Calculations on S-site P (P_S) (site 2 of 6) in Cd3Zn5S6Te2 (P3m1, No. 156) (on 1 of 18 sublattice sites) with LDA (remark: doubtful: it includes the strain energy of another functional's geometry) yield a substitution energy of 2.03 eV.
With LAK, we obtain for Sn substituting for Al in BeAl2SiN4 (I-42m) (1 in 16) (remark: doubtful: it includes the strain energy of another functional's geometry) a substitution energy of 6.87 eV.
Calculations on Ag-site Co (Co_Ag) in AgZn2GaO4 (I-42m, No. 121) (on 1 of 4 sublattice sites) with SCAN+rVV10 (remark: doubtful: it includes the strain energy of another functional's geometry) yield a substitution energy of -0.57 eV.
Calculations on Al substituting for Mg in MgYRh (Pnma) (1 in 8) with PBEsol yield a substitution energy of -0.80 eV.
With r²SCAN+SOC, we obtain for C-site P (P_C) (next to 3 Ta and 3 Ti) in Ti2TaAlC2 (P-3m1, No. 164) (on 1 of 16 sublattice sites) (remark: doubtful) a substitution energy of 1.99 eV.
With r²SCAN, we obtain for Sb substituting for Se in HfPtS2Se2 (P-3m1) (1 in 8) (remark: doubtful: it includes the strain energy of another functional's geometry) a substitution energy of 1.01 eV.
Calculations on Cs substituting for Fr in FrScSe2 (P63/mmc) (1 in 8) with BEEF-vdW (remark: doubtful: it includes the strain energy of another functional's geometry) yield a substitution energy of -0.22 eV.
With LAK, we obtain for Ba substituting for Cs in Cs2AgAuTe2 (P-6m2) (1 in 8) (remark: doubtful: it includes the strain energy of another functional's geometry) a substitution energy of -0.17 eV.
Calculations on Sc-site Lu (Lu_Sc) (12-fold site) in Sc3Zn9Al2 (C2/m, No. 12) (on 1 of 6 sublattice sites) with r²SCAN+rVV10+SOC (remark: doubtful: it includes the strain energy of another functional's geometry) yield a substitution energy of -0.13 eV.
With PET-OMat-S (machine-learned potential), we obtain for Bi-site Re (Re_Bi) in anti-ThCr2Si2-type La2BiO2 (on 1 of 5 sublattice sites) a substitution energy of 5.31 eV.
With revTPSS, we obtain for Re substituting for Al in CuAlTe2 (I-42d) (1 in 8) (remark: doubtful: it includes the strain energy of another functional's geometry) a substitution energy of 4.19 eV.
With LDA, we obtain for Pb-site Ga (Ga_Pb) (next to 1 S and 5 Te) in Pb6STe5 (P-1, No. 2) (on 1 of 12 sublattice sites) (remark: doubtful: it includes the strain energy of another functional's geometry) a substitution energy of 0.86 eV.
With PBEsol, we obtain for As-site P (P_As) in Sr2As (I4/mmm, No. 139) (on 1 of 10 sublattice sites) a substitution energy of 0.22 eV.
With LDA, we obtain for Zn-site vanadium (site 1 of 3) in Cd3HgZn3Te7 (R3m, No. 160) (on 1 of 9 sublattice sites) (remark: doubtful: it includes the strain energy of another functional's geometry) a substitution energy of 1.60 eV.
Calculations on P-site O (O_P) (site 2 of 4) in In4GaP4Sb (Cm, No. 8) (on 1 of 12 sublattice sites) with optB88-vdW (remark: doubtful: it includes the strain energy of another functional's geometry) yield a substitution energy of -1.27 eV.
Calculations on S-site Se (Se_S) (6-fold site) in Sc6ZrS8 (Fm-3m, No. 225) (on 1 of 32 sublattice sites) with HSE06 (remark: doubtful) yield a substitution energy of 0.65 eV.
With SOGGA11, we obtain for Np-site Ca (Ca_Np) in NpSn3 (P4/mmm, No. 123) (on 1 of 8 sublattice sites) (remark: doubtful: it includes the strain energy of another functional's geometry) a substitution energy of -2.35 eV.
With r²SCAN+D3(BJ), we obtain for In-site Cd (Cd_In) in Bi2Te3-type In2Te3 (R-3m, No. 166) (on 1 of 14 sublattice sites) a substitution energy of 0.44 eV.
With PBEsol, we obtain for Ag-site Cd (Cd_Ag) in Mg4Pt2Ag (R-3m, No. 166) (on 1 of 4 sublattice sites) a substitution energy of 0.09 eV.
Calculations on In-site Ge (Ge_In) (site 2 of 2) in In2GaAl3P6 (Pm, No. 6) (on 1 of 4 sublattice sites) with PBEsol yield a substitution energy of 0.96 eV.
With PBEsol, we obtain for Pb substituting for Nb in NbRh (P4/mmm) (1 in 16) (remark: doubtful) a substitution energy of 0.98 eV.
With PBEsol+D3(BJ), we obtain for Hg substituting for Ga (site 3 of 3) in Ga7P3As4 (R3) (1 in 14) a substitution energy of 1.70 eV.
Calculations on Co-site Ni (Ni_Co) in Nb2Cr3Co (R-3m, No. 166) (on 1 of 4 sublattice sites) with HSE06 (remark: doubtful: a missing or small moment may come from starting with too little spin, or none) yield a substitution energy of -0.64 eV.
With r²SCAN+D3(BJ), we obtain for In-site Zn (Zn_In) (11-fold site) in Cu2In3 (P-3m1, No. 164) (on 1 of 18 sublattice sites) a substitution energy of -0.10 eV.
With r²SCAN, we obtain for Sn-site Ir (Ir_Sn) in alpha-SnS (Pnma, No. 62) (on 1 of 16 sublattice sites) a substitution energy of 2.38 eV.
With optB88-vdW, we obtain for S-site Se (Se_S) in Sc3Te2S2 (P-1, No. 2) (on 1 of 10 sublattice sites) (remark: doubtful: it includes the strain energy of another functional's geometry) a substitution energy of 0.74 eV.
With r²SCAN, we obtain for Si-site As (As_Si) in ilmenite-type ZnSiO3 (on 1 of 8 sublattice sites) a substitution energy of 6.62 eV.
Calculations on F-site Br (Br_F) (next to 2 Cd) in Rb2MgCdF6 (P4/mmm, No. 123) (on 1 of 18 sublattice sites) with HSE06 yield a substitution energy of 3.25 eV.
With AM05, we obtain for Hf-site Mo (Mo_Hf) (3-fold site) in Hf5Co2Sb (Fmmm, No. 69) (on 1 of 20 sublattice sites) (remark: doubtful: it includes the strain energy of another functional's geometry) a substitution energy of 1.16 eV.
Calculations on Sr-site Ca (Ca_Sr) in SrPd2Al (R-3m, No. 166) (on 1 of 8 sublattice sites) with PBEsol yield a substitution energy of 0.03 eV.
Calculations on Ga-site Sn (Sn_Ga) (site 1 of 2) in CaGa4O7 (C2/c, No. 15) (on 1 of 8 sublattice sites) with r²SCAN+rVV10 (remark: doubtful: it includes the strain energy of another functional's geometry) yield a substitution energy of 2.68 eV.
Calculations on Li substituting for Rh in B2 RhAl (Pm-3m) (1 in 32) with r²SCAN (remark: doubtful) yield a substitution energy of 1.72 eV.